Calculated properties

According to HSE06 on r2SCAN+rVV10 geometries, La-doped tetragonal (P42/nmc) HfO2 with La on 6.25% of cation sites and compensating vacancies on 1.56% of O sites (clamped to the polar phase's (001) plane at 0% biaxial strain, in its own lowest orientation, one quasi-random Hf30La2O63 cell) (remark: the same calculation in r2SCAN+rVV10 missed its lab check; the tetragonal cell is distorted, and is tetragonal only on average) has a total energy difference with respect to the Pca2_1 ferroelectric film of 48.6 meV per formula unit.

At the binary-encounter-Bethe (BEB) theory on Hartree-Fock orbitals with an ωB97M-V threshold level, gaseous YCl3(py) (name: trichloro(pyridine)yttrium) (remark: not checked against measurements) shows a rate coefficient for ionization by electron impact (Maxwell–Boltzmann distribution, k_BT_e = 2 eV) of 4.7e-16 m³/s, a rate coefficient for ionization by electron impact (Maxwell–Boltzmann distribution, k_BT_e = 3 eV) of 4.4e-15 m³/s, a rate coefficient for ionization by electron impact (Maxwell–Boltzmann distribution, k_BT_e = 5 eV) of 3.1e-14 m³/s and a rate coefficient for ionization by electron impact (Maxwell–Boltzmann distribution, k_BT_e = 10 eV) of 1.7e-13 m³/s.

According to TASK, C_Si + F near the 4H-SiC/SiO2 interface (polar faces) (0.8 Å into the 4H-SiC from interface 1, the Si face, (0001), of 4H-SiC against SiO2) (remark: one site in one model; one charge is only metastable; the same calculation in HSE06 missed its lab check) has a defect level (0/-1) above E_V of 4H-SiC of 3.74 eV.

At the r2SCAN ΔSCF on r2SCAN+rVV10 geometries level, an O atom (in C4MoO4; bonded to C, and to 3 Ti of the surface; one of 3 alike) of reacted Mo(CO)6 (split into C4MoO4 (on Ti), C (on Ti), O (on Ti) and CO (on Ti)) on bare Ti(0001) (coverage 0.84 per nm²) (remark: not checked against measurements; other products may be lower) shows a core-level shift (CLS) of O 1s, after addition of the surface's pre-adsorption work function, with respect to O bound to C in the free hexacarbonylmolybdenum(0) molecule of -3.13 eV, an initial-state part of the O 1s shift (relative to O bonded to C in gaseous hexacarbonylmolybdenum, after adding the adsorbate-free surface's work function) of -0.30 eV and a final-state (screening) part of the O 1s shift (relative to O bonded to C in gaseous hexacarbonylmolybdenum, after adding the adsorbate-free surface's work function) of -2.83 eV.